Computed values

formula  symmetry  system  experiment  functional  remark  result
LaYAgCu  F-43m  (110) surface, 12.7 Å film  -  WC  doubtful: it includes the strain energy of another functional's geometry  surface energy 0.97 J/m2
NbKO3  No. 38  -  -  HSEsol  -  calculated widest gap near the Fermi level 3.350 eV; calculated gap between filled and empty levels 3.350 eV
In2Te  No. 164  (0001) slab, 16.6 Å thick  -  WC  -  calculated band gap 0.00 eV
CaRbH6N3  No. 15  neutral H vacancy (site 2 of 3), supercell of 44 atoms  -  DFT (PBEsol)  -  net spin moment of the cell 1 μB
HgS  Pmn21  (100) surface, 15.3 Å film  bulk HgS (α (trigonal)): band gap 2.0 eV  HSEsol  -  calculated band gap 1.63 eV
Ni3Fe7  No. 12  (100) slab, 12.6 Å thick  -  r2SCAN meta-GGA  -  work function 4.18 eV
Nb2NiS6  No. 12  -  -  rVV10  -  density of states within about 0.4 eV of the Fermi level 0.205 states/eV per atom
Ag6La5Sr  No. 65  (100) slab, 8.0 Å thick  -  DFT (PBEsol)  -  calculated band gap 0.00 eV
In6AsSb5  C2  Sn substituting for As, 1 in 4  -  MS-PBEl  -  calculated gap between filled and empty levels 0.000 eV
Pd9MnHf2  No. 123  neutral Mn-on-Hf antisite defect, supercell of 24 atoms  -  DFT (PBEsol)  -  density of states within about 0.4 eV of the Fermi level 0.673 states/eV per atom; spin polarisation near the Fermi level 15.94 %; net spin moment of the cell 12.34 μB; largest spin moment on one atom 3.955 μB
chalcopyrite Ga0.5Al0.5As  -  (110) slab, 14.0 Å thick  -  DFT (PBEsol)  -  surface energy 0.77 J/m2
ordered Ga0.25Al0.75As  No. 121  neutral As vacancy, 32-atom supercell, elemental reference states  -  TM  doubtful: it includes the strain energy of another functional's geometry  formation energy 3.93 eV
Ca2TeCl2  No. 164  substitutional Br impurity at the Te site, 1 of 6 replaced  -  r²SCAN+D3(BJ)  -  substitution energy 0.83 eV
La3Si2CO9F3  No. 38  -  -  DFT (PBEsol)  -  calculated band gap 2.87 eV
HfTiNiSi3  Amm2  (010) surface, 7.4 Å film  -  DFT (PBEsol)  -  surface energy 1.86 J/m2
Fe2Co3Ir7  Cmmm  -  -  DFT (PBEsol)  -  net magnetic moment 0.57 μB/atom
Ta4Al2CN  P-3m1  S substituting for N, 1 in 4  -  WC  doubtful: it includes the strain energy of another functional's geometry  substitution energy 3.17 eV
Ba3LaO4  P-1  -  -  r²SCAN+SOC  -  density of states within about 0.4 eV of the Fermi level 0.235 states/eV per atom
Sc3GaAl2N6  Pm  neutral N vacancy (site 6 of 6), 24-atom cell, from the pure elements  -  DFT (PBEsol)  -  formation energy 3.43 eV
TlAt  No. 225  (001) slab, 10.5 Å thick  -  r2SCAN meta-GGA  -  ionization energy 5.33 eV
ordered CsYS1.5Te0.5  No. 156  neutral Cs self-interstitial, 32-atom supercell, elemental reference states  -  DFT-LDA  doubtful: it includes the strain energy of another functional's geometry  formation energy 1.83 eV
Fr2Zn2Te3  C2/m  -  -  DFT (PBEsol)  doubtful  hole mass (harmonic mean over directions) 0.803 m_e
Cu4Pt3  No. 139  (101) slab, 8.2 Å thick  -  HSEsol  -  work function 4.98 eV
SnY2S  No. 141  -  -  PET-OMAD-S (machine-learned potential)  -  shear modulus (Hill average) 32.41 GPa; Young's modulus (Hill average) 83.99 GPa; elastic constant C11 163.6 GPa; elastic constant C12 19.68 GPa; elastic constant C13 15.52 GPa; elastic constant C33 189.0 GPa
Nb3Ge2  P4/mbm  (100) surface, 6.8 Å film  -  r2SCAN meta-GGA  -  surface energy 2.30 J/m2
ordered Ta1.6Nb0.4C  No. 2  substitutional Ti impurity at the Ta site (site 1 of 4), 1 of 16 replaced  -  HSE06 hybrid DFT  -  density of states within about 0.4 eV of the Fermi level 0.193 states/eV per atom
ordered Ba2IrAl0.25Ga0.75  No. 160  -  -  r2SCAN meta-GGA  -  formation energy -0.46 eV/atom
Ga3PdSr3  No. 2  -  -  r2SCAN meta-GGA  -  density of states within about 0.4 eV of the Fermi level 0.669 states/eV per atom
PtPdSn4  P4/mmm  Ag substituting for Pt, 1 in 4  -  HSE06 hybrid DFT  -  density of states within about 0.4 eV of the Fermi level 0.320 states/eV per atom
Fe2TiZr3As3  No. 38  -  -  r2SCAN meta-GGA  -  density 7.338 g/cm³; mean distance to the nearest neighbour 2.600 Å; lattice constant a 3.640 Å; lattice constant b 11.97 Å; lattice constant c 6.835 Å; mean distance from Ti to its 11 nearest neighbours 2.856 Å
PdFeYSi2  No. 119  -  -  SevenNet-l3i5 (machine-learned potential)  -  elastic constant C44 59.80 GPa; Poisson's ratio (Hill average) 0.321; longitudinal speed of sound in a polycrystal 5.562 km/s; transverse speed of sound in a polycrystal 2.856 km/s; elastic Debye temperature 377.7 K
CaYPd6  P4/mmm  neutral Pd vacancy (next to 8 Pd and 4 Y), 32-atom cell  -  SCAN+rVV10  -  density of states within about 0.4 eV of the Fermi level 0.652 states/eV per atom